Computed values

* HfSSe, ultrathin sheet, two layers, turned 180°, Se over S: PBE0@PBE calculated min. direct gap 3.254 eV
* ZrSeHI, sheet, two layers, parallel, Se over Zr: HSEsol calculated min. direct gap 0.991 eV
* Sb<sub>2</sub>S<sub>2</sub>Te, ultrathin sheet: HSE12s calculated min. direct gap 1.594 eV
* BSe, sheet, two layers, turned 180°, Se over Se: r2SCAN+rVV10 calculated min. direct gap 3.351 eV